With SevenNet-0+D3(BJ) (machine-learned potential), we obtain for LiAlS$_{2}$O$_{8}$ (C2/m, monoclinic) (remark: without LO-TO splitting) a highest-frequency Γ mode without LO–TO splitting of 1263 1/cm.